Ca4NiCd (F-43m)
functional: DFT-r2SCAN
density: 3.12 g/cm^3
formation energy ΔE_cp relative to the most competing phases: 46 meV atom⁻¹
cohesion energy: 2.46 eV per atom
D(E_F): 0.76 per eV per atom

RbBiTeS (R3m)
functional: DFT-HSE06
calculated minimum direct band gap: 2.02 eV